First-principles data

crystal, space group, method, remark, energy relative to the P21/m order [meV/atom]
Pt2SSe3, P-1, PET-MAD-S 1.6 (machine-learned potential), doubtful: it includes the strain energy of another functional's geometry, 2.255